Simulation summary

MS-B86bl run on GaSiO3 in P-31m (remark: doubtful: it includes the strain energy of another functional's geometry) finished: enthalpy of formation = -2.15 eV atom⁻¹
HSE run on Rb2MgCdF6 in Fm-3m finished: enthalpy of formation = -2.98 eV atom⁻¹
r²SCAN run on Mg4Pd5Au in P4/mmm finished: enthalpy of formation = -0.63 eV atom⁻¹
SCAN+rVV10 run on CaRhBi₂ in P4/nmm (remark: doubtful: it includes the strain energy of another functional's geometry) finished: enthalpy of formation = -0.54 eV atom⁻¹
GGA-PBEsol run on Hf₂Ta₂V₃C₇ in R3m finished: enthalpy of formation = -0.66 eV atom⁻¹
GGA-PBEsol run on Al₂InGa₃As₂Sb₄ in C2 finished: enthalpy of formation = 0.02 eV atom⁻¹
GGA-PBEsol run on Bi₂InS₄I in C2/m finished: enthalpy of formation = -0.52 eV atom⁻¹
r²SCAN run on PtNi₃Ge₂ in P4mm finished: enthalpy of formation = -0.30 eV atom⁻¹
TM run on HfZrGe₂ in Pmc2₁ (remark: doubtful: it includes the strain energy of another functional's geometry) finished: enthalpy of formation = -0.88 eV atom⁻¹
GGA-PBEsol run on La₄SnSe₃ in I4/mmm finished: enthalpy of formation = -1.72 eV atom⁻¹
r²SCAN run on Zn₂Lu₂AlGaSe₂Te₆ in P1 finished: enthalpy of formation = -0.83 eV atom⁻¹
HSE run on CoRu₅Ni₆Cu₃ in P31m (remark: doubtful) finished: enthalpy of formation = 0.06 eV atom⁻¹
WC run on AgCuSb in P4/nmm (remark: doubtful: it includes the strain energy of another functional's geometry) finished: enthalpy of formation = 0.05 eV atom⁻¹
SevenNet-0 (machine-learned potential) run on Zn₃GeTe₂F₆ in C2 finished: enthalpy of formation = -1.68 eV atom⁻¹
MACE-MPA-0 (machine-learned potential) run on Ti₅MnIr₆ in P2/m (remark: not the ground state) finished: enthalpy of formation = -0.78 eV atom⁻¹
GGA-PBEsol run on alpha-tungsten monoboride finished: enthalpy of formation = -0.43 eV atom⁻¹ [lab value: formation enthalpy = -63 kJ/mol (α, tetragonal Bg α-MoB-type, 298 K)]
mBEEF run on MnAlTe₄ in P2/m, sheet, 1-layer (remark: doubtful: it includes the strain energy of another functional's geometry) finished: enthalpy of formation = -0.31 eV atom⁻¹
r²SCAN run on Ta₆C₅N in Amm2 finished: enthalpy of formation = -0.44 eV atom⁻¹
r2SCAN-L run on CoNiCuAl₂ in P3m1 (remark: doubtful: it includes the strain energy of another functional's geometry) finished: enthalpy of formation = -0.26 eV atom⁻¹
LDA run on Li₄Ba₂SrCaP₄ in C2/m (remark: doubtful: it includes the strain energy of another functional's geometry) finished: enthalpy of formation = -1.02 eV atom⁻¹
r²SCAN run on Co6BPb2 in Fm-3m finished: enthalpy of formation = 0.30 eV atom⁻¹
GGA-PBEsol run on BaCaZn in P4/nmm finished: enthalpy of formation = -0.12 eV atom⁻¹
LDA run on InGaSSe in Pmn21 (remark: doubtful: it includes the strain energy of another functional's geometry) finished: enthalpy of formation = -0.54 eV atom⁻¹
r²SCAN run on Y₂MnAsO₈ in I4̄m2 finished: enthalpy of formation = -2.64 eV atom⁻¹
GGA-PBEsol run on CaYAuAg in F4̄3m finished: enthalpy of formation = -0.57 eV atom⁻¹
PET-OMAD-S (machine-learned potential) run on LaZn₂GeC in Cmcm finished: enthalpy of formation = -0.08 eV atom⁻¹
r²SCAN run on NbFe3Ga2 in P-3m1 (remark: doubtful) finished: enthalpy of formation = -0.03 eV atom⁻¹
MS-PBEl run on Cu4Ni in I4/m (remark: doubtful: it includes the strain energy of another functional's geometry) finished: enthalpy of formation = 0.02 eV atom⁻¹
WC run on Pb₃Sn₂S₃Se₂ in I4mm (remark: doubtful: it includes the strain energy of another functional's geometry) finished: enthalpy of formation = -0.57 eV atom⁻¹
SevenNet-l3i5 (machine-learned potential) run on Pt4PdCu7 in P-3m1 finished: enthalpy of formation = -0.12 eV atom⁻¹
GGA-PBEsol run on NaMoO3F in P21/m finished: enthalpy of formation = -2.27 eV atom⁻¹
rSCAN run on Zr₃Ir in Pm3̄n (remark: doubtful: it includes the strain energy of another functional's geometry) finished: enthalpy of formation = -0.48 eV atom⁻¹